PtSSe [No. 11]; PBE+D3(BJ); ⟨d⟩ from the Pt site to its 6 NNs 2.460 Å